When ordered Si0.5Ge0.5 (Iba2, #45) is calculated with PET-OMat-S (machine-learned potential), the cell volume per atom is 20 A^3/atom.